Simulation summary

* Li$_2$O$_4$SiSr (I-42m, #121), element: Li, temperature: 1200, vacancies: 2: PET-MAD, by classical dynamics (remark: an upper limit) log10 of Li's tracer diffusion coefficient (or its upper limit) at 1200 K with 2% of its sites empty, in dynamics under a universal potential -7.19 cm²/s, log10 of Li's ionic conductivity (or its upper limit) at 1200 K with 2% of its sites empty, in dynamics under a universal potential -2.68 S/cm